Within r2SCAN+rVV10, wurtzite GaN with 50% Sc on the cation sublattice (stress-free, one quasi-random Ga24Sc24N48 cell, single domain) (remark: not checked against measurements) is found to have an elastic tensor component C11 of 266 GPa, an elastic tensor component C12 of 151 GPa, an elastic tensor component C13 of 131 GPa, an elastic tensor component C33 of 150 GPa and an elastic tensor component C44 of 83 GPa.
Within DFT (r2SCAN), wurtzite AlN with B on 12.5% of the cation sites (stress-free, one quasi-random Al42B6N48 cell, single domain) (remark: not checked against measurements) is found to have an elastic tensor component C11 of 427 GPa, an elastic tensor component C12 of 143 GPa, an elastic tensor component C13 of 114 GPa, an elastic tensor component C33 of 403 GPa and an elastic tensor component C44 of 130 GPa.